MgAs2TiS6 (R3); AM05 (remark: doubtful); m_e* 1.14 m_0
Ta3NbO10 (Cm), under biaxial strain of -0.75% in the (100) plane; GGA-PBEsol; mean atomic volume 13.7 Å³/atom
TiTaAl2 (P3m1), under biaxial strain of -2.4% in the (0001) plane; EAM (force field) (remark: doubtful: it relaxed to a cell whose proportions differ from the given one's by over 8%); mean atomic volume 16.9 Å³/atom
NaPb3 (P4/mmm), (110)-plane biaxial strain: -2.25%, cell clamped out of plane; r²SCAN; mean in-plane stress (negative in compression) -2.025 GPa